Calculated properties

formula  system  method  remark  298 K reaction entropy at 1 bar [J/(mol K)]  vibrational zero-point term in ΔrH [kJ/mol]
gas-phase reaction CoCp(CO) + SiH(OSiH3)3 → CoH(Si(OSiH3)3)Cp(CO)  second reactant: a molecular model of a hydride; surface modeled: silica  ωB97X-D3(BJ)  the bond is only partly broken in the product  -215.3  8.6
gas-phase reaction between AlH(CH3)2 and SiCl2 yielding the insertion product AlH(SiCl2CH3)(CH3)  -  ωB97X-D3(BJ)  -  -157.4  9.6
formation of Rh(SiH3)2(acac) from Rh(acac) and Si2H6 via gas-phase oxidative addition  acac: acetylacetonate  ωB97X-D3(BJ)  a ground state's spin is unsure; a species has a lower, rearranged form; the bond is only partly broken in the product  -179.3  8.3